Relaxed structures from a DFT study of these cases:
- bis(N,N'-diisopropylacetamidinato)cobalt adsorbed on a full inhibitor layer of (dimethylamino)trimethylsilane (bound by SiMe3(NMe2) + H* → SiC3H9* + C2H7N; 2.8 per nm²) on amorphous SiO2 with 4.1 OH per nm²
- the reaction O-H* + Co(iPr-amd)2 → O-Co(iPr-amd)* + HiPr-amd (Co(iPr-amd)2 = bis(N,N'-diisopropylacetamidinato)cobalt) at a full inhibitor layer of (dimethylamino)trimethylsilane (bound by SiMe3(NMe2) + H* → SiC3H9* + C2H7N; 2.8 per nm²) on amorphous SiO2 with 4.1 OH per nm²
- the reaction O-[C3H9Si]* + Co(iPr-amd)2 → O-Co(iPr-amd)* + [C3H9Si]iPr-amd (Co(iPr-amd)2 = bis(N,N'-diisopropylacetamidinato)cobalt) at a full inhibitor layer of (dimethylamino)trimethylsilane (bound by SiMe3(NMe2) + H* → SiC3H9* + C2H7N; 2.8 per nm²) on amorphous SiO2 with 4.1 OH per nm²
- bis(N,N'-diisopropylacetamidinato)cobalt adsorbed on a full inhibitor layer of (dimethylamino)trimethylsilane (bound by SiMe3(NMe2) + H* → SiC3H9* + C2H7N; 2.8 per nm²), less one molecule per cell, on amorphous SiO2 with 4.1 OH per nm²
- the reaction O-H* + Co(iPr-amd)2 → O-Co(iPr-amd)* + HiPr-amd (Co(iPr-amd)2 = bis(N,N'-diisopropylacetamidinato)cobalt) at a full inhibitor layer of (dimethylamino)trimethylsilane (bound by SiMe3(NMe2) + H* → SiC3H9* + C2H7N; 2.8 per nm²), less one molecule per cell, on amorphous SiO2 with 4.1 OH per nm²
- the reaction O-[C3H9Si]* + Co(iPr-amd)2 → O-Co(iPr-amd)* + [C3H9Si]iPr-amd (Co(iPr-amd)2 = bis(N,N'-diisopropylacetamidinato)cobalt) at a full inhibitor layer of (dimethylamino)trimethylsilane (bound by SiMe3(NMe2) + H* → SiC3H9* + C2H7N; 2.8 per nm²), less one molecule per cell, on amorphous SiO2 with 4.1 OH per nm²

They can include metastable forms and reference structures, such as a clean host or a free molecule. Learned potentials proposed many of the starting structures, and made any amorphous part.

A slab (C25CoH70N4O60Si32, net moment 1 μB), relaxed in r2SCAN+rVV10 with the first 34 atoms held:
192
Lattice="12.0481 0 0 -0.1842 12.0409 0 0 0 30" pbc="T T F"
H 6.495 8.504 6
H 1.397 2.37 6.221
H 5.891 4.253 6.189
H 11.44 11.547 6.236
O 0.269 11.591 6.618
O 0.771 2.226 6.933
O 8.161 3.645 7.092
H 10.633 4.226 7.212
Si 6.606 3.958 7.436
Si 6.571 8.685 7.449
Si 0.771 0.764 7.654
O 7.192 10.182 7.744
H 2.94 4.14 7.884
Si 9.444 3.98 8.027
O 5.941 2.668 8.148
O 7.549 7.546 8.092
O 5.076 8.57 8.086
O 2.237 0.405 8.21
O 6.488 5.182 8.481
O 9.145 0.083 8.704
O 11.695 0.874 8.784
O 9.067 5.368 8.81
O 3.884 10.753 8.875
O 9.703 2.679 8.951
Si 7.654 6.183 8.968
Si 7.948 10.878 9.001
Si 3.326 0.06 9.346
Si 10.2 1.178 9.301
Si 4.285 9.267 9.312
O 8.806 9.659 9.647
O 2.968 8.441 9.835
O 6.863 11.426 10.101
O 5.329 9.28 10.562
O 2.308 11.819 10.685
Si 3.014 4.304 9.329
O 3.036 5.899 9.462
O 4.471 1.161 9.661
Si 5.357 2.515 9.657
O 4.376 3.742 9.99
O 1.798 3.616 10.15
O 7.292 6.445 10.52
Si 2.857 7.023 10.577
O 6.542 2.634 10.763
O 10.341 1.094 10.906
Si 9.213 9.474 11.21
O 1.412 6.786 11.274
O 10.698 10 11.493
O 11.739 3.276 11.552
O 4.135 7.044 11.591
O 9.05 3.184 11.73
Si 1.305 3.33 11.67
O 9.006 7.956 11.701
Si 7.118 11.473 11.718
Si 10.456 2.369 11.912
Si 7.668 7.077 11.947
Si 4.969 8.412 11.923
Si 7.612 2.46 11.961
Si 1.989 0.297 12.126
O 7.906 0.876 12.072
O 8.205 10.364 12.09
O 1.969 1.931 12.199
O 0.304 11.833 12.361
O 6.41 7.971 12.527
O 1.709 4.588 12.644
Si 1.181 6.135 12.75
Si 11.385 10.631 12.815
O 5.914 11.214 12.774
O 3.992 9.264 12.885
O 7.976 5.968 13.072
O 2.73 11.627 13.255
O 10.694 1.869 13.418
O 7.11 2.877 13.443
O 11.725 6.149 13.352
O 0.201 9.394 13.404
O 1.95 7.22 13.703
O 10.296 11.298 13.831
Si 3.348 10.297 13.958
Si 1.141 8.488 14.368
Si 5.926 11.328 14.418
Si 10.235 0.744 14.488
H 4.389 3.389 14.454
H 5.267 4.917 14.589
Si 8.331 6.224 14.646
O 9.705 7.085 14.72
O 6.118 0.854 14.793
O 8.696 1.141 14.848
Si 7.296 1.95 14.778
H 6.655 7.673 14.795
H 1.861 1.953 14.893
Si 11.227 6.57 14.87
O 2.274 9.511 14.893
O 4.509 10.771 14.954
H 0.698 3.28 15.085
C 4.657 4.197 15.141
O 7.101 10.509 15.14
O 7.101 7.019 15.344
H 3.73 4.698 15.428
O 0.132 7.785 15.425
O 8.679 4.878 15.461
C 1.307 2.55 15.622
H 8.015 4.212 15.741
O 11.095 0.81 15.824
O 11.36 5.331 15.893
H 10.521 4.859 16.013
O 7.045 2.921 16.051
H 9.79 9.83 16.072
H 2.036 3.111 16.21
Si 5.57 3.545 16.627
H 1.494 11.491 16.61
Si 0.264 1.484 16.73
H 4.396 1.36 16.799
H 9.083 8.395 16.816
Si 7.469 10.293 16.768
C 9.132 9.482 16.873
H 6.022 8.299 17.138
H 1.382 5.246 17.346
H 6.432 5.758 17.347
C 1.26 0.066 17.411
H 8.616 0.486 17.351
H 3.13 5.57 17.388
H 5.139 9.806 17.442
H 6.855 0.504 17.514
C 4.624 2.189 17.473
C 6.102 9.303 17.558
H 10.757 3.15 17.709
C 7.565 11.936 17.651
H 3.678 2.596 17.838
C 6.058 4.86 17.84
H 9.596 9.753 17.823
H 11.847 8.899 17.934
H 2.093 0.419 18.025
C 2.232 5.453 17.998
H 0.451 11.462 18.034
C 11.498 2.444 18.092
H 1.837 7.53 18.079
H 5.164 1.798 18.339
H 6.837 4.484 18.506
H 5.205 5.146 18.46
H 6.297 9.199 18.629
H 0.158 3.023 18.691
H 2.369 4.593 18.659
H 7.655 11.734 18.724
H 10.977 1.765 18.774
C 1.976 6.719 18.806
H 8.34 6.896 18.877
C -0.025 8.88 19.013
H 4.07 7.229 19.098
H 0.997 9.215 19.188
H 11.346 9.593 19.479
N 0.752 6.575 19.568
C 11.832 7.494 19.555
H 2.341 2.138 19.728
C 3.163 7.095 19.693
H 8.962 2.49 19.757
H 8.628 4.215 19.82
C 8.296 7.093 19.95
H 9.63 8.734 19.881
N 10.736 6.988 20.093
H 7.421 7.714 20.153
H 2.965 8.027 20.227
C 8.565 3.286 20.388
H 3.35 6.322 20.442
C 9.571 7.781 20.422
Co 11.726 5.337 20.531
H 8.156 6.141 20.461
H 7.514 3.07 20.6
H 3.784 2.25 20.746
H 2.705 4.389 20.704
C 2.692 2.278 20.752
N 0.789 3.861 21.063
H 2.343 1.429 21.341
C 2.201 3.622 21.296
N 10.701 3.923 21.376
C 11.813 3.228 21.616
C 9.376 3.418 21.677
H 11.44 1.122 21.766
C 9.538 8.093 21.917
H 9.469 2.415 22.111
H 8.629 8.635 22.192
H 10.402 8.698 22.199
H 8.515 5.299 22.316
C 11.851 1.933 22.375
H 9.582 7.169 22.496
H 0.815 1.664 22.652
C 2.619 3.857 22.749
C 8.669 4.294 22.707
H 3.706 3.806 22.848
H 7.694 3.876 22.968
H 2.289 4.845 23.075
H 11.25 1.998 23.283
H 2.187 3.116 23.424
H 9.268 4.376 23.616

A slab (C25CoH70N4O60Si32, net moment 3 μB), relaxed in r2SCAN+rVV10 with the first 34 atoms held:
192
Lattice="12.0481 0 0 -0.1842 12.0409 0 0 0 30" pbc="T T F"
H 6.495 8.504 6
H 1.397 2.37 6.221
H 5.891 4.253 6.189
H 11.44 11.547 6.236
O 0.269 11.591 6.618
O 0.771 2.226 6.933
O 8.161 3.645 7.092
H 10.633 4.226 7.212
Si 6.606 3.958 7.436
Si 6.571 8.685 7.449
Si 0.771 0.764 7.654
O 7.192 10.182 7.744
H 2.94 4.14 7.884
Si 9.444 3.98 8.027
O 5.941 2.668 8.148
O 7.549 7.546 8.092
O 5.076 8.57 8.086
O 2.237 0.405 8.21
O 6.488 5.182 8.481
O 9.145 0.083 8.704
O 11.695 0.874 8.784
O 9.067 5.368 8.81
O 3.884 10.753 8.875
O 9.703 2.679 8.951
Si 7.654 6.183 8.968
Si 7.948 10.878 9.001
Si 3.326 0.06 9.346
Si 10.2 1.178 9.301
Si 4.285 9.267 9.312
O 8.806 9.659 9.647
O 2.968 8.441 9.835
O 6.863 11.426 10.101
O 5.329 9.28 10.562
O 2.308 11.819 10.685
Si 3.018 4.303 9.327
O 3.051 5.899 9.45
O 4.472 1.16 9.66
Si 5.357 2.514 9.657
O 4.376 3.739 9.992
O 1.8 3.621 10.151
O 7.287 6.452 10.516
Si 2.866 7.019 10.567
O 6.542 2.633 10.761
O 10.335 1.096 10.906
Si 9.216 9.472 11.209
O 1.418 6.777 11.251
O 11.736 3.275 11.542
O 10.7 10.002 11.489
O 4.141 7.039 11.585
O 9.04 3.185 11.74
Si 1.303 3.327 11.668
O 9.006 7.955 11.703
Si 7.118 11.469 11.721
Si 10.451 2.375 11.909
Si 7.665 7.079 11.944
Si 4.969 8.41 11.921
Si 7.602 2.458 11.966
Si 1.997 0.296 12.131
O 7.898 0.875 12.075
O 8.211 10.365 12.088
O 1.969 1.931 12.201
O 0.312 11.832 12.366
O 6.41 7.973 12.53
O 1.699 4.587 12.644
Si 1.175 6.137 12.726
Si 11.382 10.637 12.813
O 5.927 11.198 12.791
O 3.983 9.257 12.878
O 7.961 5.954 13.057
O 11.707 6.167 13.294
O 2.743 11.626 13.261
O 10.694 1.882 13.416
O 7.081 2.871 13.445
O 0.189 9.398 13.409
O 1.94 7.217 13.689
O 10.29 11.312 13.82
Si 3.352 10.287 13.961
Si 1.13 8.483 14.36
Si 5.942 11.311 14.437
Si 10.223 0.755 14.477
H 4.289 3.47 14.583
Si 8.319 6.184 14.632
H 5.269 4.938 14.695
O 9.687 7.057 14.703
O 6.102 0.84 14.804
O 8.684 1.15 14.834
Si 7.274 1.943 14.779
Si 11.215 6.552 14.821
H 6.631 7.614 14.839
O 2.266 9.504 14.887
H 1.911 1.864 14.992
O 4.528 10.727 14.96
H 0.779 3.229 15.081
O 7.138 10.529 15.164
C 4.644 4.247 15.266
O 8.685 4.824 15.417
O 7.09 6.948 15.361
O 0.115 7.758 15.398
H 3.772 4.802 15.617
C 1.34 2.502 15.672
H 8.017 4.177 15.731
O 11.076 0.825 15.818
O 11.345 5.275 15.799
H 10.5 4.799 15.867
O 7.034 2.904 16.063
H 2.055 3.064 16.276
H 9.398 8.694 16.288
H 10.055 10.331 16.35
H 1.991 5.592 16.649
Si 5.584 3.525 16.699
Si 0.211 1.506 16.758
C 9.331 9.651 16.803
Si 7.616 10.347 16.771
H 1.386 11.472 16.818
H 4.378 1.352 16.858
H 3.466 7.622 16.913
H 6.324 8.255 17.189
H 8.592 0.614 17.339
C 4.633 2.166 17.54
H 6.565 5.669 17.47
C 1.111 0.09 17.561
H 6.843 0.471 17.56
H 10.837 3.363 17.599
C 6.376 9.254 17.621
H 5.379 9.698 17.571
C 1.868 5.587 17.733
C 7.61 11.987 17.664
H 1.108 7.572 17.768
H 9.63 9.493 17.844
H 3.7 2.579 17.934
C 6.119 4.792 17.942
C 11.401 2.539 18.041
H 0.916 5.105 17.957
C 3.242 7.665 17.983
H 10.41 6.136 18.132
H 1.901 0.442 18.23
H 2.673 4.995 18.182
H 0.23 11.533 18.153
C 1.898 7.004 18.283
H 3.257 8.714 18.28
H 5.186 1.753 18.386
H 8.744 6.705 18.381
H 5.264 5.128 18.533
H 4.042 7.153 18.523
H 10.699 1.921 18.608
H 6.848 4.361 18.632
H 0.061 2.977 18.748
H 6.636 9.146 18.678
H 7.754 11.788 18.731
H 0.98 9.407 18.837
C 9.678 6.443 18.883
H 9.078 4.453 19.384
H 10.066 7.337 19.381
N 1.62 6.937 19.707
C 9.465 5.34 19.913
C 1.199 9.398 19.904
H 2.167 9.885 20.041
C 1.239 7.994 20.427
H 0.453 9.997 20.427
H 0.821 1.391 20.539
N 10.744 5.03 20.509
H 7.48 6.021 20.487
H 2.303 2.35 20.597
H 9.249 2.81 20.693
Co 0.502 5.803 20.915
C 8.434 5.771 20.958
C 11.063 3.89 21.109
C 1.566 1.823 21.21
H 10.61 1.788 21.191
C 10.118 2.748 21.346
N 0.285 3.9 21.506
H 8.799 6.655 21.488
N 0.821 7.627 21.639
H 2.069 1.007 21.735
H 8.26 4.985 21.695
C 0.927 2.803 22.199
H 11.677 9.277 22.186
H 9.765 2.772 22.381
H 2.711 3.949 22.578
C 0.318 8.545 22.638
H 2.019 9.903 22.578
H 0.187 2.253 22.799
C 1.976 3.372 23.145
H 10.763 7.201 23.187
C 1.46 9.311 23.305
H 2.497 2.577 23.681
C 11.584 7.738 23.666
H 2.152 8.604 23.768
H 1.513 4.042 23.871
H 0.192 6.999 24.131
H 1.082 9.986 24.076
H 11.176 8.383 24.446

A slab (C9H36O60Si32), relaxed in r2SCAN+rVV10 with the first 34 atoms held:
137
Lattice="12.0481 0 0 -0.1842 12.0409 0 0 0 27.5" pbc="T T F"
H 6.495 8.504 6
H 1.397 2.37 6.221
H 5.891 4.253 6.189
H 11.44 11.547 6.235
O 0.269 11.591 6.618
O 0.771 2.226 6.933
O 8.161 3.645 7.092
H 10.633 4.226 7.212
Si 6.606 3.958 7.436
Si 6.571 8.685 7.449
Si 0.771 0.764 7.654
O 7.192 10.182 7.743
H 2.94 4.14 7.884
Si 9.444 3.98 8.027
O 5.941 2.668 8.148
O 7.549 7.546 8.092
O 5.076 8.57 8.086
O 2.237 0.405 8.21
O 6.488 5.182 8.481
O 9.145 0.083 8.704
O 11.695 0.874 8.784
O 9.067 5.368 8.81
O 3.884 10.753 8.875
O 9.703 2.679 8.951
Si 7.654 6.183 8.968
Si 7.948 10.878 9
Si 3.326 0.06 9.347
Si 10.2 1.178 9.301
Si 4.285 9.267 9.312
O 8.806 9.659 9.647
O 2.968 8.441 9.835
O 6.863 11.426 10.101
O 5.329 9.28 10.562
O 2.308 11.819 10.685
Si 3.014 4.303 9.327
O 3.042 5.899 9.45
O 4.471 1.161 9.661
Si 5.355 2.515 9.656
O 4.374 3.74 9.99
O 1.796 3.62 10.15
O 7.289 6.453 10.516
Si 2.861 7.019 10.568
O 6.541 2.635 10.76
O 10.337 1.098 10.907
Si 9.213 9.479 11.211
O 1.415 6.774 11.261
O 10.693 10.013 11.502
O 11.738 3.274 11.554
O 4.138 7.038 11.584
O 9.041 3.186 11.743
Si 1.306 3.327 11.669
O 9.009 7.961 11.703
Si 7.114 11.476 11.719
Si 10.451 2.374 11.914
Si 7.673 7.078 11.942
Si 4.972 8.405 11.918
Si 7.602 2.462 11.965
Si 1.994 0.294 12.13
O 7.901 0.879 12.074
O 8.202 10.367 12.091
O 1.97 1.929 12.199
O 0.309 11.832 12.373
O 6.411 7.961 12.53
O 1.715 4.582 12.645
Si 1.185 6.13 12.738
Si 11.377 10.641 12.828
O 5.915 11.217 12.781
O 3.993 9.256 12.879
O 7.99 5.951 13.046
O 11.728 6.135 13.335
O 2.741 11.623 13.255
O 10.688 1.88 13.423
O 7.075 2.877 13.441
O 0.179 9.398 13.422
O 1.945 7.226 13.684
O 10.293 11.318 13.843
Si 3.354 10.287 13.954
Si 1.133 8.483 14.364
Si 5.929 11.326 14.426
Si 10.211 0.763 14.493
Si 8.352 6.159 14.622
H 4.245 3.543 14.666
O 9.713 7.037 14.72
O 6.089 0.852 14.805
O 8.668 1.158 14.836
Si 7.26 1.955 14.779
H 5.192 5.032 14.801
H 6.629 7.546 14.812
Si 11.244 6.541 14.862
O 2.273 9.503 14.88
H 1.953 1.824 14.962
O 4.52 10.742 14.955
H 0.785 3.151 15.111
O 7.125 10.537 15.143
C 4.605 4.303 15.365
O 8.723 4.789 15.388
O 7.113 6.91 15.351
O 0.135 7.761 15.417
C 1.374 2.422 15.671
H 8.041 4.162 15.713
H 3.729 4.823 15.761
O 11.038 0.853 15.851
H 10.564 4.784 15.93
O 11.389 5.293 15.876
O 7.022 2.922 16.058
H 2.085 2.985 16.279
H 9.286 8.627 16.295
H 9.976 10.245 16.404
H 1.414 11.314 16.505
Si 0.287 1.365 16.747
Si 5.607 3.56 16.744
C 9.228 9.572 16.831
Si 7.535 10.316 16.761
H 4.393 1.396 16.938
H 6.177 8.256 17.103
H 8.549 0.561 17.338
C 1 11.888 17.337
H 6.741 5.635 17.48
H 5.246 9.715 17.471
H 6.798 0.447 17.568
C 4.67 2.208 17.614
C 6.231 9.248 17.551
C 7.556 11.947 17.666
H 11.084 3.198 17.849
H 9.501 9.391 17.874
H 0.331 11.227 17.895
H 2.015 0.114 17.995
H 3.75 2.625 18.032
C 6.195 4.825 17.965
C 11.656 2.33 18.184
H 5.244 1.791 18.444
H 5.345 5.27 18.488
H 6.452 9.12 18.615
H 6.845 4.369 18.715
H 7.703 11.742 18.731
H 10.999 1.708 18.797
H 0.413 2.698 18.826

A slab (C9H36O60Si32), relaxed in r2SCAN+rVV10 with the first 34 atoms held:
137
Lattice="12.0481 0 0 -0.1842 12.0409 0 0 0 27.5" pbc="T T F"
H 6.495 8.504 6
H 1.397 2.37 6.221
H 5.891 4.253 6.189
H 11.44 11.547 6.235
O 0.269 11.591 6.618
O 0.771 2.226 6.933
O 8.161 3.645 7.092
H 10.633 4.226 7.212
Si 6.606 3.958 7.436
Si 6.571 8.685 7.449
Si 0.771 0.764 7.654
O 7.192 10.182 7.743
H 2.94 4.14 7.884
Si 9.444 3.98 8.027
O 5.941 2.668 8.148
O 7.549 7.546 8.092
O 5.076 8.57 8.086
O 2.237 0.405 8.21
O 6.488 5.182 8.481
O 9.145 0.083 8.704
O 11.695 0.874 8.784
O 9.067 5.368 8.81
O 3.884 10.753 8.875
O 9.703 2.679 8.951
Si 7.654 6.183 8.968
Si 7.948 10.878 9
Si 3.326 0.06 9.347
Si 10.2 1.178 9.301
Si 4.285 9.267 9.312
O 8.806 9.659 9.647
O 2.968 8.441 9.835
O 6.863 11.426 10.101
O 5.329 9.28 10.562
O 2.308 11.819 10.685
Si 3.013 4.302 9.327
O 3.04 5.898 9.453
O 4.472 1.161 9.661
Si 5.356 2.515 9.656
O 4.373 3.74 9.991
O 1.796 3.616 10.149
O 7.289 6.453 10.516
Si 2.86 7.019 10.569
O 6.542 2.639 10.758
O 10.337 1.099 10.907
Si 9.212 9.479 11.211
O 1.414 6.775 11.26
O 10.693 10.013 11.501
O 11.738 3.275 11.555
O 4.139 7.038 11.584
O 9.041 3.186 11.745
Si 1.306 3.326 11.669
O 9.007 7.962 11.703
Si 7.114 11.476 11.719
Si 10.451 2.374 11.916
Si 7.671 7.079 11.943
Si 4.971 8.406 11.919
Si 7.601 2.463 11.965
Si 1.994 0.294 12.13
O 7.899 0.88 12.071
O 8.204 10.369 12.091
O 1.97 1.929 12.201
O 0.31 11.832 12.372
O 6.41 7.963 12.531
O 1.717 4.583 12.642
Si 1.184 6.13 12.737
Si 11.38 10.639 12.827
O 5.917 11.215 12.782
O 3.99 9.258 12.877
O 7.985 5.952 13.046
O 11.727 6.135 13.334
O 2.741 11.624 13.256
O 10.69 1.877 13.424
O 7.07 2.876 13.44
O 0.184 9.395 13.417
O 1.946 7.223 13.686
O 10.299 11.316 13.847
Si 3.353 10.287 13.955
Si 1.134 8.482 14.363
Si 5.929 11.324 14.427
Si 10.21 0.761 14.493
Si 8.351 6.161 14.621
H 4.248 3.521 14.667
O 9.713 7.038 14.717
O 6.086 0.852 14.805
O 8.665 1.151 14.827
Si 7.259 1.952 14.776
H 5.199 5.007 14.782
H 6.634 7.553 14.821
H 1.888 1.807 14.938
Si 11.243 6.541 14.86
O 2.27 9.505 14.882
O 4.52 10.74 14.956
O 7.122 10.533 15.147
H 0.806 3.192 15.18
C 4.611 4.288 15.356
O 8.724 4.791 15.387
O 7.116 6.912 15.356
O 0.134 7.761 15.415
C 1.371 2.409 15.69
H 8.046 4.162 15.712
H 3.736 4.815 15.747
O 11.025 0.86 15.856
H 10.568 4.779 15.926
O 11.389 5.295 15.876
O 7.028 2.917 16.058
H 2.135 2.903 16.293
H 9.961 10.199 16.346
H 9.259 8.584 16.381
H 1.333 11.287 16.555
Si 5.612 3.555 16.741
Si 0.263 1.373 16.764
C 9.222 9.568 16.843
Si 7.53 10.315 16.767
H 4.407 1.389 16.934
H 6.162 8.261 17.108
H 8.565 0.55 17.35
C 0.961 11.897 17.381
H 6.808 0.467 17.529
H 6.732 5.643 17.468
H 5.242 9.724 17.491
C 4.679 2.201 17.612
C 6.225 9.25 17.561
C 7.552 11.952 17.661
H 11.129 3.272 17.832
H 9.525 9.464 17.889
H 2.003 0.127 18.002
H 3.755 2.613 18.029
C 6.196 4.828 17.957
H 0.298 11.271 17.983
C 11.617 2.359 18.181
H 5.252 1.786 18.443
H 5.344 5.266 18.483
H 6.455 9.115 18.621
H 10.883 1.773 18.739
H 6.853 4.379 18.706
H 7.664 11.758 18.732
H 0.358 2.657 18.876

A slab (C25CoH70N4O60Si32, net moment 3 μB), relaxed in r2SCAN+rVV10 with the first 34 atoms held:
192
Lattice="12.0481 0 0 -0.1842 12.0409 0 0 0 30" pbc="T T F"
H 6.495 8.504 6
H 1.397 2.37 6.221
H 5.891 4.253 6.189
H 11.44 11.547 6.236
O 0.269 11.591 6.618
O 0.771 2.226 6.933
O 8.161 3.645 7.092
H 10.633 4.226 7.212
Si 6.606 3.958 7.436
Si 6.571 8.685 7.449
Si 0.771 0.764 7.654
O 7.192 10.182 7.744
H 2.94 4.14 7.884
Si 9.444 3.98 8.027
O 5.941 2.668 8.148
O 7.549 7.546 8.092
O 5.076 8.57 8.086
O 2.237 0.405 8.21
O 6.488 5.182 8.481
O 9.145 0.083 8.704
O 11.695 0.874 8.784
O 9.067 5.368 8.81
O 3.884 10.753 8.875
O 9.703 2.679 8.951
Si 7.654 6.183 8.968
Si 7.948 10.878 9.001
Si 3.326 0.06 9.346
Si 10.2 1.178 9.301
Si 4.285 9.267 9.312
O 8.806 9.659 9.647
O 2.968 8.441 9.835
O 6.863 11.426 10.101
O 5.329 9.28 10.562
O 2.308 11.819 10.685
Si 3.004 4.312 9.33
O 2.965 5.903 9.494
Si 5.346 2.526 9.647
O 4.459 1.173 9.662
O 4.378 3.763 9.982
O 1.804 3.581 10.14
O 7.354 6.454 10.529
Si 2.814 7.034 10.612
O 6.559 2.64 10.711
O 10.366 1.118 10.909
Si 9.203 9.519 11.223
O 1.379 6.766 11.354
O 10.663 10.114 11.52
O 11.77 3.303 11.574
O 4.118 7.042 11.597
O 9.057 3.22 11.701
Si 1.345 3.331 11.673
O 9.052 8.002 11.727
Si 7.112 11.522 11.706
Si 10.466 2.409 11.891
Si 7.613 2.495 11.92
Si 5.008 8.381 11.915
O 7.94 0.915 12.049
Si 7.736 7.08 11.968
Si 2.023 0.311 12.131
O 8.165 10.384 12.097
O 2.014 1.944 12.219
O 0.326 11.898 12.404
O 6.441 7.924 12.51
O 1.795 4.573 12.643
O 5.862 11.342 12.715
Si 11.357 10.733 12.845
Si 1.21 6.094 12.852
O 4.066 9.261 12.885
O 8.138 5.968 13.044
O 2.789 11.631 13.229
O 7.019 2.95 13.349
O 10.668 1.98 13.433
O 0.151 9.48 13.438
O 11.882 5.908 13.705
O 1.938 7.284 13.706
Si 3.414 10.301 13.929
O 10.282 11.447 13.854
H 10.078 3.894 14.242
Si 1.121 8.555 14.352
Si 5.929 11.449 14.356
Si 10.139 0.881 14.506
H 4.059 3.383 14.492
Si 8.695 5.69 14.545
Si 7.204 2.11 14.737
O 9.278 4.178 14.693
O 6.056 0.964 14.757
O 8.6 1.287 14.828
H 4.767 4.971 14.807
O 2.317 9.527 14.832
O 9.824 6.786 14.941
O 4.567 10.793 14.939
O 7.21 10.701 14.951
Si 11.402 6.472 15.221
H 1.33 11.762 15.245
H 1.604 2.579 15.283
C 4.255 4.124 15.272
H 9.657 9.152 15.323
O 0.152 7.901 15.463
H 3.288 4.474 15.642
O 7.481 5.779 15.61
O 10.895 1.017 15.906
H 7.231 4.88 15.88
O 6.811 3.08 15.97
H 2.613 7.025 16.12
H 0.421 3.542 16.181
C 1.115 2.701 16.254
C 9.491 9.651 16.276
H 10.162 10.511 16.328
C 1.092 11.709 16.307
H 6.609 7.957 16.359
Si 7.726 10.187 16.446
O 11.679 5.521 16.456
H 4.083 7.927 16.456
H 0.556 10.772 16.478
Si 5.302 3.423 16.638
H 4.341 1.125 16.691
Si 0.258 1.142 16.757
H 5.53 9.292 16.797
H 2.044 11.665 16.843
C 3.248 7.409 16.917
H 1.884 2.984 16.977
C 6.524 8.869 16.954
H 9.782 8.944 17.055
H 2.214 9.242 17.297
H 8.479 0.365 17.396
C 4.582 1.895 17.426
H 3.648 6.558 17.47
H 9.343 2.58 17.578
H 6.112 5.583 17.61
H 1.134 6.736 17.744
H 8.646 7.205 17.745
C 7.621 11.592 17.667
H 6.608 11.994 17.735
C 2.479 8.334 17.848
H 8.386 4.024 17.867
H 3.669 2.15 17.97
C 5.612 4.683 17.972
H 6.611 8.599 18.006
H 5.284 1.476 18.151
N 1.251 7.625 18.219
H 7.736 2.438 18.301
C 8.64 3.044 18.273
H 4.655 4.98 18.396
Co 11.363 5.382 18.363
C 11.874 1.099 18.563
C 0.105 8.127 18.717
H 4.193 9.276 18.75
H 11.251 10.05 18.709
H 7.903 11.242 18.666
H 11.132 0.325 18.774
H 6.204 4.259 18.783
C 8.726 7.003 18.813
N 11.127 7.325 18.815
H 0.957 10.103 18.829
H 11.467 2.058 18.878
H 8.877 5.931 18.941
C 3.32 8.704 19.067
C 0.073 9.561 19.146
H 0.717 0.894 19.165
H 2.801 5.597 19.243
H 7.781 7.265 19.292
H 9.728 8.83 19.304
N 10.432 4.013 19.528
C 9.882 7.754 19.456
H 2.967 3.87 19.576
H 3.668 7.803 19.576
C 9.249 3.183 19.652
H 2.763 9.304 19.787
H 9.54 2.176 19.986
N 0.442 4.674 19.981
C 2.851 4.851 20.039
H -0.016 9.639 20.232
C 11.45 3.959 20.382
H 7.869 4.709 20.362
H 3.734 5.056 20.65
C 8.238 3.728 20.666
H 7.381 3.053 20.75
C 1.574 4.908 20.855
H 1.393 7.06 20.867
C 9.939 7.475 20.957
H 10.084 6.405 21.124
H 9.007 7.779 21.439
H 10.764 8.008 21.433
H 1.631 4.117 21.613
C 1.444 6.244 21.59
H 0.277 2.535 21.724
H 10.559 2.52 21.718
C 11.434 3.16 21.656
H 8.684 3.834 21.657
H 0.535 6.266 22.194
H 2.301 6.415 22.246
H 11.435 3.825 22.524
